Computed values

NaCl-type sodium iodide
functional: r²SCAN+D4
frequency of the highest optical mode at Γ with LO–TO splitting: 175 1/cm
zone-centre longitudinal optic mode frequency: 175 1/cm
experiment: zone-centre LO phonon 176 cm⁻¹ (NaCl type)

delafossite cuprous chromite
functional: HSEsol
frequency of the highest optical mode at Γ with LO–TO splitting: 799 1/cm

cubic BAs (F-43m)
functional: GGA-PBE
frequency of the highest optical mode at Γ with LO–TO splitting: 681 1/cm
zone-centre longitudinal optic mode frequency: 681 1/cm
experiment: zone-centre LO phonon 714 cm⁻¹ (zinc blende, Raman scattering)

m-gallium telluride
functional: r²SCAN+rVV10, harmonic
frequency of the highest optical mode at Γ with LO–TO splitting: 285 1/cm

zinc-blende gallium nitride
functional: r²SCAN+D3
frequency of the highest optical mode at Γ with LO–TO splitting: 742 1/cm
zone-centre longitudinal optic mode frequency: 742 1/cm
experiment: zone-centre LO phonon 742 cm⁻¹ (zincblende)

scheelite-type barium molybdate (I41/a)
functional: r²SCAN
frequency of the highest optical mode at Γ with LO–TO splitting: 912 1/cm

rock-salt cadmium oxide
functional: HSE
frequency of the highest optical mode at Γ with LO–TO splitting: 471 1/cm
zone-centre longitudinal optic mode frequency: 471 1/cm
experiment: zone-centre LO phonon 527 cm⁻¹ (cubic)

rock-salt PbTe (Fm-3m)
functional: r²SCAN+D4
frequency of the highest optical mode at Γ with LO–TO splitting: 117 1/cm
zone-centre longitudinal optic mode frequency: 117 1/cm
experiment: zone-centre LO phonon 112 cm⁻¹

T′-phase neodymium cuprate
functional: r²SCAN+D4
remark: with HSE06's ε∞
frequency of the highest optical mode at Γ with LO–TO splitting: 627 1/cm

cubic SrF2 (Fm-3m)
functional: r²SCAN
frequency of the highest optical mode at Γ with LO–TO splitting: 386 1/cm
zone-centre longitudinal optic mode frequency: 386 1/cm
experiment: zone-centre LO phonon 366 cm⁻¹ (fluorite)

gahnite (zinc aluminate)
functional: PBEsol, harmonic, on the crystal relaxed again in that
frequency of the highest optical mode at Γ with LO–TO splitting: 804 1/cm

ZnCr2O4 (Fd-3m)
functional: PBE+U
frequency of the highest optical mode at Γ with LO–TO splitting: 665 1/cm

marshite (copper(I) iodide)
functional: r²SCAN+D4
frequency of the highest optical mode at Γ with LO–TO splitting: 149 1/cm
zone-centre longitudinal optic mode frequency: 149 1/cm
experiment: zone-centre LO phonon 151 cm⁻¹ (zincblende, 40 K)

cubic diamond (carbon)
functional: SCAN
remark: the same as without the splitting, since it has no polar mode
frequency of the highest optical mode at Γ with LO–TO splitting: 1343 1/cm
experiment: zone-centre LO phonon 39.96 THz (diamond)

tetragonal bismuth oxyiodide
functional: r²SCANh
frequency of the highest optical mode at Γ with LO–TO splitting: 507 1/cm

Ta4AlC3 MAX phase
functional: rev-vdW-DF2
remark: the same as without the splitting, since it is a metal in rev-vdW-DF2
frequency of the highest optical mode at Γ with LO–TO splitting: 679 1/cm

Nb2AlC MAX phase (P63/mmc)
functional: GGA-PBE
remark: the same as without the splitting, since it is a metal in PBE
frequency of the highest optical mode at Γ with LO–TO splitting: 633 1/cm

NaCl-type strontium sulfide
functional: PBE0
frequency of the highest optical mode at Γ with LO–TO splitting: 289 1/cm
zone-centre longitudinal optic mode frequency: 289 1/cm
experiment: zone-centre LO phonon 284 cm⁻¹ (NaCl type)

double perovskite cesium sodium iron chloride (Fm-3m)
functional: r²SCAN+U+rVV10
remark: with HSE06's ε∞
frequency of the highest optical mode at Γ with LO–TO splitting: 309 1/cm

perovskite potassium copper fluoride (I4/mcm)
functional: r²SCAN, harmonic
remark: with Born charges and ε∞ in PBEsol+U
frequency of the highest optical mode at Γ with LO–TO splitting: 558 1/cm

Nd2Zr2O7 (neodymium zirconate) (Fd-3m)
functional: HSE06+D3
frequency of the highest optical mode at Γ with LO–TO splitting: 780 1/cm

cubic ZrO2 (Fm-3m)
functional: PBE0
frequency of the highest optical mode at Γ with LO–TO splitting: 685 1/cm
zone-centre longitudinal optic mode frequency: 685 1/cm
experiment: zone-centre LO phonon 680 cm⁻¹ (fluorite)

Ta3N5 (tantalum(V) nitride) (Cmcm)
functional: r²SCAN
frequency of the highest optical mode at Γ with LO–TO splitting: 962 1/cm

zinc-blende boron phosphide (F-43m)
functional: GGA-PBEsol
frequency of the highest optical mode at Γ with LO–TO splitting: 817 1/cm
zone-centre longitudinal optic mode frequency: 817 1/cm
experiment: zone-centre LO phonon 103.4 meV (zincblende, 300 K, Raman)